DFT-r2SCAN run on Ba3NiO4 in R-3c, sodium-for-barium substitution, 1-in-12 replacement finished: total magnetic moment per cell = 9 μ_B, largest local magnetic moment (spin contribution) = 1.548 μ_B
PBE0 run on Mo2N3 in Cm, neutral interstitial nitrogen, 30-atom host supercell (remark: doubtful: the moment doesn't fit the electron count, so bands are partly filled on this k-mesh) finished: total magnetic moment per cell = 1.25 μ_B, largest local magnetic moment (spin contribution) = 0.564 μ_B